| crystal | symmetry | functional | density of states within about 0.4 eV of the Fermi level [states/eV per atom] | shear modulus (Hill average) [GPa] | Young's modulus (Hill average) [GPa] | elastic constant C11 [GPa] | elastic constant C12 [GPa] | elastic constant C13 [GPa] | measured |
|---|---|---|---|---|---|---|---|---|---|
| zirconium nitride | #194 | PBEsol | 0.280 | 160.3 | 400.1 | 505.7 | 149.1 | 132.3 | ZrN (cubic rocksalt, Fm-3m): shear modulus 157 GPa; ZrN (fcc, Fm-3m): Young's modulus 510 GPa |